First-principles data

At the r2SCAN level, Cu3NbSe2S2 (Cmm2) shows a highest phonon frequency of 432 cm-1, a highest longitudinal phonon frequency at gamma of 432 cm-1, a mean phonon frequency of 186 cm-1, a Debye temperature of the mean phonon frequency of 357 K, a widest phonon gap of 85 cm-1 and a zero point energy of 34.6 meV/atom.
According to r2SCAN, Sm2O2S (P-3m1) has a highest phonon frequency of 545 cm-1, a highest longitudinal phonon frequency at gamma of 544 cm-1, a mean phonon frequency of 265 cm-1, a Debye temperature of the mean phonon frequency of 508 K, a widest phonon gap of 0 cm-1 and a zero point energy of 49.2 meV/atom.
According to r2SCAN, RhAsSe (P213) has a highest phonon frequency of 290 cm-1, a highest longitudinal phonon frequency at gamma of 290 cm-1, a mean phonon frequency of 203 cm-1, a Debye temperature of the mean phonon frequency of 389 K, a widest phonon gap of 0 cm-1 and a zero point energy of 37.7 meV/atom.
At the r2SCAN+rVV10 level, NaOH·H2O (Pbca) shows a highest phonon frequency of 3700 cm-1, a mean phonon frequency of 977 cm-1, a Debye temperature of the mean phonon frequency of 1874 K, a widest phonon gap of 1198 cm-1, a zero point energy of 181.6 meV/atom and an isochoric specific heat at 298 K of 1.37 J/(g K).